DFT results

crystal	space group	functional	remark	formation energy referenced to the P2/m phases of TaSnSe4 and TaHfSe4 [meV per atom]
Ta2HfSnSe8	C2/m	r²SCAN+D3(BJ)	doubtful: the cell and its end members may not have kept one structure	13.84